## In₃Mg₃SiGe (space group Pm), superlattice with 1/1 periodicity
RPBE results
electronic DOS in a window of about ±0.4 eV centered on the Fermi energy: 0.375 states/eV per atom

## NiCoSi₄ (space group R3̄m)
MS2 results
electronic DOS in a window of about ±0.4 eV centered on the Fermi energy: 0.175 states/eV per atom

## Pt2SeSTe2 (space group P3m1), 2 + 2 superlattice
PBE+D3(BJ) results
electronic DOS in a window of about ±0.4 eV centered on the Fermi energy: 0.296 states/eV per atom

## Pb₄Zn (space group Ccce)
RPBE results
remark: doubtful
electronic DOS in a window of about ±0.4 eV centered on the Fermi energy: 0.440 states/eV per atom

## HfZrBr3Cl3 (space group P31m), 1 + 1 superlattice
rev-vdW-DF2 results
remark: doubtful
electronic DOS in a window of about ±0.4 eV centered on the Fermi energy: 0.303 states/eV per atom

## CdZnHf (space group Imma), superlattice with 1/1 periodicity
DFT-PBEsol results
remark: doubtful: the average over energy may be far from the value at the Fermi level itself, and can even change the other way
electronic DOS in a window of about ±0.4 eV centered on the Fermi energy: 0.922 states/eV per atom

## W₆MoTa (space group R3̄m), superlattice with 2/2 periodicity
revTPSS results
electronic DOS in a window of about ±0.4 eV centered on the Fermi energy: 0.427 states/eV per atom

## BiSnNi₂ (space group P6̄m2), superlattice with 3/3 periodicity
DFT-PBEsol results
electronic DOS in a window of about ±0.4 eV centered on the Fermi energy: 0.551 states/eV per atom

## AgAl (space group Pbcm), superlattice with 2/2 periodicity
DFT-PBEsol results
electronic DOS in a window of about ±0.4 eV centered on the Fermi energy: 0.249 states/eV per atom

## ZrHfS₂Te₂ (space group Pm)
DFT (LDA) results
electronic DOS in a window of about ±0.4 eV centered on the Fermi energy: 0.234 states/eV per atom

## SnBiPd₂ (space group P6̄m2)
DFT-PBE results
electronic DOS in a window of about ±0.4 eV centered on the Fermi energy: 0.465 states/eV per atom

## CoIrPt (space group P3m1)
DFT-r2SCAN results
remark: not the ground state
electronic DOS in a window of about ±0.4 eV centered on the Fermi energy: 1.082 states/eV per atom
degree of spin polarisation around EF: -15.09 %
largest on-site spin moment: 2.046 Bohr magnetons